First-principles data

interstitial hydrogen close to the interface of amorphous Al$_2$O$_3$ with the (001) face of In$_2$O$_3$ in the bixbyite structure, 1.2 Å from interface 1 in a-Al$_2$O$_3$, bonded to 1 O for q = +1 and to 2 In for q = -1 by hybrid DFT (HSE06) (remark: one site in one model; shallow levels aren't counted) -> lowest-energy charge state throughout the gap of In$_2$O$_3$ (bixbyite) 1 e